Computed values

We ran HSE06 on substitutional Sn on the In site (SnIn) (next to 2 P and 2 Sb) in In4PAsSb2 in P-4m2 (1 in every 16 substituted) and found that its computed gap between filled and empty levels is 0.000 eV.
When substitutional Pt on the vanadium site (Pt_V) in scheelite LuVO4 (1 in every 4 substituted) is calculated with HISS, the computed gap between filled and empty levels is 1.965 eV, the net spin moment of the cell is 1 μB and the largest spin moment on one atom is 0.419 μB.
When substitutional P on the S site (PS) (site 5 of 6) in Mo2SnS6 in P3m1 (1 in every 24 substituted) is calculated with LDA, the computed gap between filled and empty levels is 0.000 eV.
We ran HSE06 on substitutional In on the Hg site (InHg) (site 1 of 2) in Hg2Zn4S5Se in P3m1 (1 in every 6 substituted) and found that its computed gap between filled and empty levels is 0.000 eV.
We ran vdW-DF3-opt1 on substitutional Sb on the Te site (SbTe) (next to 4 Hg) in HgZnTe2 in P3m1 (1 in every 16 substituted) and found that its computed gap between filled and empty levels is 0.000 eV.
When CsFeS2O8 in P-3 is calculated with HSE06 (remark: not the ground state), the computed gap between filled and empty levels is 3.706 eV and the largest spin moment on one atom is 4.250 μB.
We ran HSE06 on Se substituting for Sb (site 7 of 7) in In4Al3Sb7 in Cm (1 in 21) and found that its computed gap between filled and empty levels is 0.000 eV.
We ran DD-r2SCANH on substitutional Bi on the Ag site (BiAg) in AgAlS2 in P3m1 (1 in every 9 substituted) and found that its computed gap between filled and empty levels is 1.192 eV, its net spin moment of the cell is 2 μB and its largest spin moment on one atom is 0.415 μB.
We ran LDA on Ga4GeSb2Te in I-42m and found that its computed gap between filled and empty levels is 0.000 eV.
We ran HSE06 on substitutional In on the Al site (InAl) in Ti4AlN3 MAX phase (25% In substitution) and found that its computed gap between filled and empty levels is 0.000 eV.
We ran r2SCAN on substitutional B on the Si site (BSi) (site 1 of 3) in Sn2Si3 in I-4m2 (8.33% B substitution) and found that its computed gap between filled and empty levels is 0.000 eV.
We ran GW (G0W0@HSE06) on substitutional Hg on the Au site (HgAu) in KAuSe in Cmcm (1 in every 8 substituted) and found that its computed gap between filled and empty levels is 1.482 eV.
We ran HSE06 on CdHg5STe5 in Cm and found that its computed gap between filled and empty levels is 0.066 eV.
When Bi substituting for Cd (next to 4 S) in Cd2Zn4S5Se in Pm (1 in 4) is calculated with DD-RSH-CAM, the computed gap between filled and empty levels is 0.906 eV, the net spin moment of the cell is 1 μB and the largest spin moment on one atom is 0.285 μB.
We ran BEEF-vdW on Rb3NiO2 in P42/mnm and found that its computed gap between filled and empty levels is 0.029 eV.
We ran HSE06 on substitutional Re on the Cu site (ReCu) in stannite Cu2HgSnSe4 (1 in every 8 substituted) and found that its computed gap between filled and empty levels is 0.000 eV.
We ran N12 on substitutional vanadium on the Cr site in CrHfCN in Cm (1 in every 8 substituted) (remark: doubtful: the moment doesn't fit the electron count, so bands are partly filled on this k-mesh) and found that its computed gap between filled and empty levels is 0.000 eV.
We ran HSE06 on substitutional As on the Se site (AsSe) in Hg4S2SeTe in Pmm2 (1 in every 4 substituted) and found that its computed gap between filled and empty levels is 0.000 eV.
When substitutional vanadium on the Ge site in Ga2GeO5 in Pnnm (1 in every 4 substituted) is calculated with CAM-B3LYP, the computed gap between filled and empty levels is 6.404 eV and the net spin moment of the cell is 1 μB.
We ran DD-RSH-CAM on the neutral Ti vacancy (VTi) in MgTiO3 in P-1 (periodic cell with 30 atoms) and found that its computed gap between filled and empty levels is 2.564 eV, its net spin moment of the cell is 4 μB and its largest spin moment on one atom is 1.364 μB.
We ran LDA on substitutional Be on the In site (BeIn) in InSiTe3 in P-31m (1 in every 6 substituted) and found that its computed gap between filled and empty levels is 0.000 eV.
We ran PBEsol on Ru3Te8 in R-3 and found that its computed gap between filled and empty levels is 0.000 eV.
When C substituting for O in pyrite-type PbO2 in Pa-3 (1 in 16) is calculated with PBEsol, the computed gap between filled and empty levels is 0.000 eV.
We ran OFR2 on a neutral native Sb interstitial (Sb_i) in Sb4Se3 in R-3m (periodic cell with 28 atoms) and found that its computed gap between filled and empty levels is 0.000 eV.